First-principles data

[r²SCAN+rVV10] Cs2PuS3 (P21/m): saturation magnetization = 0.24 T
[r²SCAN+U] SnCrNi2O6 (R3): saturation magnetization = 0.68 T, Fermi-level spin polarization = 100 %